## alpha-quartz O2Si (#154), Hf-Hf pair (HfSi–HfSi), most stable geometry for each charge state
r²SCAN results
remark: the pair may not be bound; depends on the cell's size; one charge would lose its carrier to a band; not checked against measurements
shift per unit pressure of the (+1/0) defect level measured from the valence band edge, E_T − E_V: 132 meV/GPa
pressure coefficient of the depth of the (+1/0) charge transition level below the conduction band edge: -39 meV/GPa

## reaction C6H6* → cyclo[CCHCHCHCHCH]* + H* on Si-terminated Mo3Si(110) precovered with 17.7 Si per nm², surface cell area 1.35 nm²
optB88-vdW//rev-vdW-DF2 results
remark: the same calculation in rev-vdW-DF2 missed its lab check on clean surfaces' barriers; the surface itself rearranges; the layer rearranges into a lower form than its reference; the search may have missed a lower arrangement of the layer
activation energy of the reverse reaction from the separately adsorbed products: 1.22 eV

## monoclinic HfO2 (P21/c), interstitial Fe, in its lowest form at each charge
r²SCAN results
remark: the supercell may bias an open shell's anisotropy; not checked against measurements
formation energy shift per percent of tensile biaxial (001) strain, q = +2, at E_F = E_V: -120 meV/%
linear coefficient of E_f(ε) for uniaxial stress in the [100] direction, ε > 0 in tension, charge state +2, ε_F at the VBM: 12 meV/%

## Al0.67Sc0.33N in the zinc blende structure with hafnium occupying 8.33% of the cation sites and carbon 8.33% of the anion sites, unstressed, disorder represented by a single Al28Sc16Hf4C4N44 quasirandom cell
r²SCAN results
remark: not checked against measurements
lattice parameter a: 4.599 Å

## BN (F-43m), Cu on B's site, charge +1, spin 3/2, about Td symmetry, nucleus: B with 4 N at 1.56 to 1.57 Å, 3.62 Å from the atom with the most spin, mean of 6 alike
r2SCAN on HSE06 geometries results
boron-11 quadrupole coupling constant (QCC): -0.07 MHz
spin density integrated over the atom's Voronoi cell: -0.001 electrons

## free-standing ZrO2 slab (parent phase: polar orthorhombic Pca21, orientation: (111), cation layers: 6), polar axis c, with 1 × (OH⁻ added on the positive face and H⁺ added on the negative face), doped with 2 N for O and 1 O vacancy per 46 Å² cell, dopants in the outermost cation layer at the polarization's positive face
LDA on r2SCAN+rVV10 geometries results
remark: the same calculation in r2SCAN+rVV10 missed its lab check; includes a lasting rearrangement of the host; the doped film is only metastable with the dopants in the middle
dopant segregation energy ΔE_seg from the middle of the film (negative when favoured): -0.822 eV per N

## rearranged form of bare β-Ga2O3(010), then modified (O replaced by 2 Cl: 0.7 per nm²), recoil ejection of Cl from the surface, kick along the outward normal to the Cl atom, which has 2 Cl-Ga bonds to the surface and is outermost, 1.37 nm² cell at 0 K, one trajectory after a recoil of 5.854 eV
r2SCAN molecular dynamics results
local magnetic moment in the atomic spheres of the Cl at 98.21 fs: 0.32 μ_B

## NiGe (Pnma), MnP-type structure, axes b < a < c, in tension along [010], other stresses relaxed
r²SCAN results
small-strain Young's modulus: 115 GPa

## 2×1-reconstructed Si(100) with each dimer atom terminated by one H, reaction Si-H* + Fe(iPr-amd)2 → Si-Fe(iPr-amd)* + HiPr-amd (ligand exchange on a hydrogen-ended surface; iPr-amd = N,N'-diisopropylacetamidinato), 1.18 nm² surface cell
RPBE//r2SCAN+rVV10 results
remark: not checked against measurements
E_a,overall incl. desorption (largest energy increase from any state to a later one): 2.77 eV

## amorphous In-Ga-Zn-O (In:Ga:Zn = 3:1:1), O atom (bonded to 2 In and 2 Zn; 3.54 Å from the defect) at interstitial H (charge +1; as a hydroxyl; nearest metals In at 2.3 Å, In at 2.6 Å, In at 2.7 Å, In at 2.9 Å and In at 3.3 Å)
r²SCAN results
remark: such values missed their lab check; a learned potential made the glass; includes a lasting rearrangement of the glass
¹⁷O NMR quadrupolar coupling parameter C_Q: 3.91 MHz
EFG asymmetry parameter η: 0.76

## Al3Ru2 (#139), random substitution of ruthenium by fluorine, 15% of Ru sites, equivalent to 6.0 per 100 total lattice sites
r2SCAN on PBEsol geometries results
remark: many defects may have changed form on relaxing; not fully relaxed
density of states at the Fermi level: 0.26 states/(eV atom)

## surface reaction Ru(CH2CHCHCH2)(CO)3_ads → Ru(CH2CHCHCH)(CO)3_ads + H_ads on Ru(0001) with 10.1 × 10¹⁴ cm⁻² of preadsorbed H, surface cell area 1.59 nm²
rev-vdW-DF2 results
remark: this method missed its lab check on clean surfaces' barriers; a ligand is bound by another atom than usual; the search may have missed a lower arrangement of the layer
energy barrier for the surface reaction from the adsorbed initial state: 0.60 eV